Simulation summary

Calculations on a pair made of a barium atom occupying a hafnium lattice site and a fluorine atom occupying an oxygen lattice site in monoclinic hafnium dioxide (charge 0, spin 1/2, on the O site with 3 Hf at a mean 2.08 Å, about C1 symmetry, nucleus: Hf with 8 O at 2.04 to 2.88 Å, 2.16 Å from the atom with the most spin) with PBEsol on HSE06 geometries (remark: this charge is never the stable one; the isotropic part lacks core polarization) yield an A<sub>iso</sub>(¹⁷⁷Hf) of -8.73 MHz and an axial part (A∥ − A<sub>iso</sub>)/2 of the ¹⁷⁷Hf hyperfine tensor of -0.41 MHz. Calculations on the band of the bend of OH bonded to Si (3 modes per cell) at the reacting site before the step O-H* + SiMe3(NMe2) → O-SiMe3* + HNMe2 on α-quartz SiO<sub>2</sub>(0001) covered with geminal silanols at a density of 9.7 nm⁻² (computational cell 1.4 nm² in area) with GGA-PBEsol (remark: not checked against measurements; rough, from few k-points) yield an I<sub>IR</sub> per cell (in-plane, x + y) of 260 km/mol. Calculations on the reaction N2H4* → 2 NH2* on Ru(10-15) precovered with 1.2 dmbd per nm² (1.69 nm² cell, dmbd: 2,3-dimethylbutadiene) with rev-vdW-DF2 yield a transition-state N–N bond length for the bond being broken of 1.84 Å, a magnitude of the imaginary frequency at the transition state in the rigid-slab approximation of 488 cm⁻¹, a net charge on the adsorbate at the saddle point (Bader partitioning) of -0.09 e and a ZPE correction to the forward barrier of -0.11 eV. Calculations on the reaction Al(C2H5)(hfac)* → Al(C2H5)* + hfac* on Al/Cu-terminated η2-CuAl(001) (axes b < c < a) (hfac: hexafluoroacetylacetonate) with harmonic transition-state theory on rev-vdW-DF2 (remark: this method missed its lab check on barriers; only an estimate, as no saddle converged; further bonds break past the saddle) yield a log10 of the forward rate constant in s⁻¹ at 200 °C of -4.6, a log10 of the forward rate constant in s⁻¹ at 300 °C of -1.3, a log10 of the forward rate constant in s⁻¹ at 400 °C of 1.0 and a lg(k<sub>rev</sub>/s⁻¹) at 300 °C, site-normalised, unit coverages of 7.9.